First-principles data

hybrid DFT (HSE06) gives Ca on Zr's site in monoclinic ZrO2 (P21/c) (charge -1, spin 1/2, about C1 symmetry, nucleus: Zr with 7 O at 2.04 to 2.24 Å, 2.12 Å from the atom with the most spin) (remark: this charge is never the stable one; the isotropic part lacks core polarization) a ⁹¹Zr anisotropic hyperfine coupling constant b (A∥ = a + 2b) of 0.61 MHz.

PBEsol on HSE06 geometries predicts that an Y atom occupying a Zr lattice site next to an Y atom occupying a Zr lattice site in HZO (#7) (polar orthorhombic phase, Hf and Zr in alternate (001) planes, charge -1, spin 1/2, about C1 symmetry, nucleus: Zr with 7 O at 1.98 to 2.27 Å, 3.09 Å from the atom with the most spin) (remark: this charge is never the stable one; the isotropic part lacks core polarization) has a ⁹¹Zr anisotropic hyperfine coupling constant b (A∥ = a + 2b) of -0.41 MHz.